Computed values

## Nb4Sn8S12Se11Cl (space group P3m1)
PBEsol+DMFT results
maximum long-time d-shell magnetic moment in the paramagnetic phase: 0.368 μB
maximum short-time (τ = 0) d-shell moment: 1.703 μB